{"formula": "rhombohedral CdZnTe₂", "sg": "R3m", "xc": "Stillinger-Weber (force field)", "lowest optical phonon at the zone centre (negative if imaginary) [cm⁻¹]": 54.04}
{"formula": "tetragonal Mg₂CdZnO₄", "sg": "P4/mmm", "xc": "PET-MAD-S 1.6 (machine-learned potential)", "lowest optical phonon at the zone centre (negative if imaginary) [cm⁻¹]": 116.0}
{"formula": "hexagonal Al₂InGaO₆", "sg": "P6̄m2", "xc": "PBEsol", "remark": "doubtful", "hole mass (harmonic mean over directions) [m_e]": 1.624}
{"formula": "tetragonal Ti₂Mo₂CN", "sg": "I4̄m2", "case": "(100) in-plane biaxial strain of -1.2%", "xc": "r2SCAN", "volume [Å³/atom]": 12}